Calculated properties

[DD-RSH-CAM] beta-yttrium(III) fluoride, Sn substitutional on Y: nearest-neighbour Sn–F distance, charge state +1 = 1.99 Å, displacement of Sn from the lattice site in charge state +1 = 0.08 Å, nearest-neighbour Sn–F distance, charge state -1 = 2.42 Å, displacement of Sn from the lattice site in charge state -1 = 0.10 Å, nearest-neighbour Sn–F distance, charge state -2 = 2.40 Å, displacement of Sn from the lattice site in charge state -2 = 0.36 Å
[hybrid DFT (HSE06)] rhombohedral aluminium trifluoride, Sn substitutional on Al: nearest-neighbour Sn–F distance, charge state +1 = 1.94 Å, displacement of Sn from the lattice site in charge state +1 = 0.00 Å, nearest-neighbour Sn–F distance, charge state 0 = 2.08 Å, displacement of Sn from the lattice site in charge state 0 = 0.02 Å, nearest-neighbour Sn–F distance, charge state -1 = 2.21 Å, displacement of Sn from the lattice site in charge state -1 = 0.36 Å
[DFT (r2SCAN)] tetragonal magnesium difluoride, Sn substitutional on Mg: nearest-neighbour Sn–F distance, charge state 0 = 2.26 Å, displacement of Sn from the lattice site in charge state 0 = 0.20 Å, nearest-neighbour Sn–F distance, charge state -1 = 2.28 Å, displacement of Sn from the lattice site in charge state -1 = 0.05 Å